At the rev-vdW-DF2//r2SCAN+rVV10 level, the reaction HF(g) → HF(surface, split or whole) on initially bare Si0.5Ge0.5(100), with buckled dimers (p(2×2)), after adsorbing 3.3 HF per nm² (1.23 nm² cell) (remark: r2SCAN+rVV10 missed its lab check on metals; one random arrangement of the alloy) shows a cumulative average reaction energy up to this coverage, starting from zero of -2.33 eV and a mean ΔE$_{rxn}$ from 1.6 nm⁻² up to this coverage of -2.29 eV.